Simulation summary

- lanthanum nickel silicide LaNiSi2 [Cmcm, no. 63]: DFT (r2SCAN) electronic DOS in a window of about ±0.2 eV centered on the Fermi energy 0.405 states/eV per atom
- hcp aluminium: DFT (r2SCAN) electronic DOS in a window of about ±0.2 eV centered on the Fermi energy 0.385 states/eV per atom, mean magnitude of the group velocity on the Fermi surface 15.42 10⁵ m/s
- Au-In-Bi compound Au3In2Bi [C2/m, no. 12], (010)-oriented surface, thickness t = 10.8 Å: PBEsol+D3(BJ) electronic DOS in a window of about ±0.2 eV centered on the Fermi energy 0.356 states/eV per atom
- lithium vanadium oxide LiVO2 [R-3m, no. 166]: AM05 electronic DOS in a window of about ±0.2 eV centered on the Fermi energy 0.532 states/eV per atom, mean magnitude of the group velocity on the Fermi surface 2.891 10⁵ m/s
- Ag, (0001) film, about 7 Å thick, with Pd for the outermost Ag: DFT (PBEsol) electronic DOS in a window of about ±0.2 eV centered on the Fermi energy 0.957 states/eV per atom
- Co-Ni-Cu-Al compound CoNiCuAl3 [Amm2, no. 38]: DFT (r2SCAN) electronic DOS in a window of about ±0.2 eV centered on the Fermi energy 0.404 states/eV per atom
- 6R-tantalum(IV) selenide, two-dimensional crystal, 2-layer slab: DFT (PBE) electronic DOS in a window of about ±0.2 eV centered on the Fermi energy 0.684 states/eV per atom
- Fe-Sn compound Fe3Sn [Fm-3m, no. 225], (110)-oriented surface, thickness t = 8.4 Å: DFT-LDA electronic DOS in a window of about ±0.2 eV centered on the Fermi energy 0.965 states/eV per atom, near-EF spin polarization -47.94 %, largest atomic spin magnetic moment 2.639 Bohr magnetons
- Th-Cd compound ThCd3 [P6_3/mmc, no. 194]: DFT (PBEsol) electronic DOS in a window of about ±0.2 eV centered on the Fermi energy 0.524 states/eV per atom, shear modulus (VRH average) 19.63 GPa, Young's modulus (Voigt–Reuss–Hill average) 54.34 GPa, elastic modulus C11 97.57 GPa, elastic modulus C12 77.16 GPa, elastic modulus C13 56.50 GPa
- MoSi2C3 [Imm2], (010) surface, 19.2 Å film: DFT (r2SCAN) electronic DOS in a window of about ±0.2 eV centered on the Fermi energy 0.354 states/eV per atom
- Ta2Si (ditantalum silicide) [I4/mcm, no. 140], (101)-oriented surface, thickness t = 5.8 Å: DFT (PBE) electronic DOS in a window of about ±0.2 eV centered on the Fermi energy 0.823 states/eV per atom
- copper tin oxide CuSnO2 [P4mm, no. 99], two-dimensional crystal, 1-layer slab: PBEsol+D3 (remark: doubtful) electronic DOS in a window of about ±0.2 eV centered on the Fermi energy 0.249 states/eV per atom
- TiSb2 (titanium diantimonide) [I4/mcm, no. 140], (101)-oriented surface, thickness t = 8.7 Å: DFT (PBEsol) electronic DOS in a window of about ±0.2 eV centered on the Fermi energy 0.680 states/eV per atom
- cobalt nickel silicide Co2NiSi6 [P-3m1, no. 164], (10-10)-oriented surface, thickness t = 6.5 Å: DFT (PBE) electronic DOS in a window of about ±0.2 eV centered on the Fermi energy 0.492 states/eV per atom
- SnTiS2Se2 [P2/m, no. 10], two-dimensional crystal, 2-layer slab: PBE+D3(BJ) electronic DOS in a window of about ±0.2 eV centered on the Fermi energy 0.227 states/eV per atom
- alpha-titanium: DFT (PBEsol) electronic DOS in a window of about ±0.2 eV centered on the Fermi energy 1.066 states/eV per atom, mean magnitude of the group velocity on the Fermi surface 2.748 10⁵ m/s